Q: What does r²SCAN give for CdSb$_2$ (I4$_1$22) (carriers: holes, per-atom: 0.1)?
A: The r2SCAN T$_c$ for p-type doping of 0.1 holes per atom is 4.4 K, the superconducting critical temperature T$_c$ at a hole doping of 0.1 per atom (anisotropic theory, r2SCAN) is 4.5 K, the r2SCAN λ$_{ep}$ at a hole doping of 0.1 h⁺/atom is 0.91 and the Allen–Dynes log-average phonon frequency (0.1 holes/atom, r2SCAN) is 6.6 meV.

Task: estimate the r²SCAN result for aluminum antimonide (Cm) (carriers: holes, per-atom: 0.1).
Answer: r2SCAN T$_c$ for p-type doping of 0.1 holes per atom 3.8 K, superconducting critical temperature T$_c$ at a hole doping of 0.1 per atom (anisotropic theory, r2SCAN) 4.0 K, r2SCAN λ$_{ep}$ at a hole doping of 0.1 h⁺/atom 0.71 and Allen–Dynes log-average phonon frequency (0.1 holes/atom, r2SCAN) 10.6 meV